compound  symmetry  method  D_calc [g cm⁻³]  E_coh per atom [eV per atom]  N(EF) [per eV per atom]
LaCrC2  Cc  r2SCAN  6.01  5.83  0.24